{"formula": "PbTiO3–PbHfO3 heterointerface grown on NdScO3(001)", "xc": "a dielectric-dependent hybrid + spin-orbit coupling", "valence band discontinuity ΔEv (positive if higher in the first layer) [eV]": 0.264, "calculated band gap of the first layer [eV]": 2.33, "calculated band gap of the second layer [eV]": 3.10}
{"formula": "MgAl2Se4 (0001) on Y2Si2O7 (110)", "xc": "r²SCAN+rVV10", "work of separation per unit area [J m⁻²]": 0.352, "shortest film–substrate distance [Å]": 3.00, "interface dipole Δ [eV]": -0.215}
{"formula": "C2/m Al2O3(100) on Pbca PdSe2(001)", "xc": "r²SCAN+rVV10", "work of separation per unit area [J m⁻²]": 0.452, "shortest film–substrate distance [Å]": 2.85, "interface dipole Δ [eV]": 0.171}
{"formula": "Ba0.5Ca0.5Zr0.5Hf0.5O3–BaSnO3 heterointerface grown on BaSnO3(001)", "xc": "a dielectric-dependent hybrid + spin-orbit coupling", "remark": "this method failed a lab check: barrier for electrons", "conduction band discontinuity ΔEc (positive if higher in the second layer) [eV]": -2.82}
{"formula": "Pnma CaH2(001) on Fd-3m Ge(111)", "xc": "r²SCAN+rVV10", "work of separation per unit area [J m⁻²]": 1.22, "shortest film–substrate distance [Å]": 1.62, "interface dipole Δ [eV]": -1.54}
{"formula": "TaN (10-10) (P-6m2) on monoclinic ZrO2 (110)", "xc": "r²SCAN+rVV10", "remark": "this method failed a lab check: work of separation", "work of separation per unit area [J m⁻²]": 1.21}
{"formula": "monolayer SnSe2 on In(101)", "xc": "r²SCAN+rVV10", "unrelaxed work of separation W_sep [J m⁻²]": 0.860, "vertical separation dz at the interface [Å]": 2.51, "WF of the contact [eV]": 3.98, "shift of the vacuum level caused by the 2D overlayer [eV]": 1.07}
{"formula": "AlInN2 (110) [wurtzite (10-10)]/hexagonal CdS (10-10) junction", "xc": "r²SCAN+rVV10 with HSE06 band edges", "valence band discontinuity ΔEv (positive if higher in the film) [eV]": -0.351, "conduction band discontinuity ΔEc (positive if higher in the film) [eV]": -0.0272}
{"formula": "cubic ZnS (110) on Ta3N5 (001), lattice match 2", "xc": "r²SCAN+rVV10", "work of separation per unit area [J m⁻²]": 1.43, "shortest film–substrate distance [Å]": 1.97, "interface dipole Δ [eV]": 0.978}
{"formula": "Pm-3m FeCo(110) on Fm-3m Ar(100)", "xc": "r²SCAN+rVV10", "shortest film–substrate distance [Å]": 3.55, "interface dipole Δ [eV]": 0.421}
{"formula": "NbC (100)–monolayer WS2 interface", "xc": "r²SCAN+rVV10", "unrelaxed work of separation W_sep [J m⁻²]": 0.633, "vertical separation dz at the interface [Å]": 3.02, "WF of the contact [eV]": 3.69, "shift of the vacuum level caused by the 2D overlayer [eV]": 0.384}
{"formula": "a-Al0.8Ga0.2O1.09N0.27 on GaN", "xc": "r²SCAN with hybrid band edges", "remark": "a learned potential made the glass; this method failed a lab check: barrier for electrons", "conduction band discontinuity ΔEc (positive if higher in the insulator) [eV]": 1.81}
{"formula": "ordered AlSb0.5As0.5", "sg": "I-42d", "xc": "HSE06", "calculated min. direct gap [eV]": 1.83, "calculated band gap with SOC [eV]": 1.68}
{"formula": "1L-SnSe2/1L-PtTeS", "xc": "r²SCAN+rVV10", "adhesion energy [meV Å⁻²]": 14.3, "interfacial distance [Å]": 3.32, "interface dipole Δ [eV]": -0.194}
{"formula": "LaSeF (10-14) on CaSe (100), lattice match 2", "xc": "r²SCAN+rVV10", "work of separation per unit area [J m⁻²]": 0.681, "shortest film–substrate distance [Å]": 2.24, "interface dipole Δ [eV]": -0.109}
{"formula": "Pa3Al", "sg": "Pm-3m", "xc": "r2SCAN", "density [g/cc]": 12.97, "decomposition energy ΔEd (compound minus competing phases) [meV/atom]": 46, "cohesive energy Ec [eV/atom]": 5.80, "N(EF) [per eV per atom]": 2.12}
{"formula": "Heusler Pd2HfAl", "sg": "Fm-3m", "xc": "r2SCAN", "mean atomic volume [Å³/atom]": 16.3}
{"formula": "1L-ZrS3/1L-In2Se3-tet", "xc": "r²SCAN+rVV10", "adhesion energy [meV Å⁻²]": 13.8, "interfacial distance [Å]": 3.43, "interface dipole Δ [eV]": -0.000606}
{"formula": "Li2CeN2 (0001) on hexagonal MoTe2 (0001)", "xc": "r²SCAN+rVV10", "work of separation per unit area [J m⁻²]": 0.468, "shortest film–substrate distance [Å]": 3.27, "interface dipole Δ [eV]": -1.45}
{"formula": "MgF2 (101) on CuInSe2 (101), lattice match 2", "xc": "r²SCAN+rVV10", "work of separation per unit area [J m⁻²]": 0.407, "shortest film–substrate distance [Å]": 2.06, "interface dipole Δ [eV]": -0.645}
{"formula": "monoclinic MoO2 (010) on Li2S (110), lattice match 2", "xc": "r²SCAN+rVV10", "shortest film–substrate distance [Å]": 1.77, "interface dipole Δ [eV]": 0.509}
{"formula": "TaN/InAlAs2 (110) contact", "xc": "r²SCAN with HSE06 band edges", "remark": "this method failed a lab check: a barrier's change between two contacts on one III–V crystal; this method failed a lab check: a barrier's change between two nitrides or other such compounds on Si or Ge", "Schottky barrier Φn [eV]": 0.810, "Schottky barrier Φp [eV]": 0.550}
{"formula": "Fddd Ag2SO4(011) on Fd-3m ZnGa2O4(110)", "xc": "r²SCAN+rVV10", "work of separation per unit area [J m⁻²]": 1.11, "shortest film–substrate distance [Å]": 2.08, "interface dipole Δ [eV]": -0.312}
{"formula": "V (111) on Ba2OTe (001)", "xc": "r²SCAN+rVV10", "remark": "this method failed a lab check: work of separation", "work of separation per unit area [J m⁻²]": 1.07}